Calculated properties

amorphous InGaZnO4 (cooled at 270 K/ps), O atom (bonded to 3 In and 1 Ga; 2.98 Å from the defect) at an O vacancy holding two H (charge 0; as two H on metals; the missing O was bonded to 2 In, 1 Ga and 1 Zn; nearest metals Ga at 1.8 Å, In at 2.2 Å, In at 2.3 Å, Zn at 2.3 Å and In at 3.6 Å) by LAK on r2SCAN geometries (remark: such values missed their lab check; a learned potential made the glass) -> C_Q (e²qQ/h) of ¹⁷O -1.74 MHz